Calculated properties

r²SCAN gives SrZr3CS5 in C2/m a mass density of 4.35 g cm⁻³, an energy relative to competing phases of 69 meV/atom, an atomization energy per atom of 5.88 eV/atom and a DOS at EF of 0.15 per eV per atom.

r²SCAN gives ErNi2Al5 in Immm (remark: 4f moments left out) a magnetic moment of 0.0 μB per atom.

r²SCAN predicts that Cs2Co3FeTe4 in #1 has an average volume per atom of 29 Å3/atom.

r²SCAN gives Mg2TaO4 in #141 a ΔEf of -2.8 eV/atom.

r2SCAN+rVV10 predicts that MgGeBi2 in P2/m has a mass density of 7.57 g cm⁻³, an energy relative to competing phases of 154 meV/atom, an atomization energy per atom of 2.72 eV/atom and a DOS at EF of 0.17 per eV per atom.

HSE gives ZrWO4 in #12 a calculated Eg^dir of 1.37 eV and a calculated band gap with SOC of 0.94 eV.

When NiO (phase not stated) is measured, the band gap is 4.0 eV (charge-transfer gap). HSE gives NiO in P63/mmc a calculated bandgap energy of 4.5 eV.

r2SCAN+U gives Mg10NbV5O16 in #8 a mass density of 4.53 g cm⁻³ and an energy relative to competing phases of 73 meV/atom.

r2SCAN+rVV10 predicts that Sc8Zr3S13 in #2 has a B0 of 97 GPa.

r²SCAN predicts that a (010) slab of Zr4V3CrAs4 in #11 has a surface energy per unit area of 1.9 J m⁻².

r2SCAN+U+rVV10 gives NiMo2O7 in #52 an average volume per atom of 11 Å3/atom.

HSE gives MgMo2O4 in Fd-3m a magnetic moment of 0.0 μB per atom.